{"compound": "KSiF5", "space_group": "P63/mmc", "method": "GGA-PBE", "net magnetization [Bohr magnetons per atom]": 0.0}
{"compound": "LiMg2AlS4", "space_group": "Pmn21", "method": "r2SCANh", "net magnetization [Bohr magnetons per atom]": 0.0}
{"compound": "DyOs4B4", "space_group": "P42/n", "method": "GGA-PBE", "remark": "4f moments left out", "net magnetization [Bohr magnetons per atom]": 0.0}
{"compound": "SrAc2SeF6", "space_group": "P-3m1", "method": "r2SCANh", "net magnetization [Bohr magnetons per atom]": 0.0}
{"compound": "RbLi4AlO4", "space_group": "C2221", "method": "r²SCAN", "net magnetization [Bohr magnetons per atom]": 0.0}
{"compound": "BaCuAs", "space_group": "P63/mmc", "method": "HSE06", "net magnetization [Bohr magnetons per atom]": 0.0}
{"compound": "stannite copper cadmium germanium selenide", "space_group": "I-42m", "method": "r2SCAN+rVV10", "net magnetization [Bohr magnetons per atom]": 0.0}
{"compound": "TiTaRe", "space_group": "I4mm", "method": "r²SCAN", "net magnetization [Bohr magnetons per atom]": 0.0}
{"compound": "V15Bi", "space_group": "Fm-3", "method": "GGA-PBEsol", "net magnetization [Bohr magnetons per atom]": 0.0}
{"compound": "CrNi2B3", "space_group": "Cmcm", "method": "GGA-PBE", "net magnetization [Bohr magnetons per atom]": 0.0}
{"compound": "magnesium dimolybdate", "space_group": "P42/m", "method": "GGA-PBE", "net magnetization [Bohr magnetons per atom]": 0.0}
{"compound": "Ca4Ir", "space_group": "Fd-3m", "method": "r²SCAN", "net magnetization [Bohr magnetons per atom]": 0.0}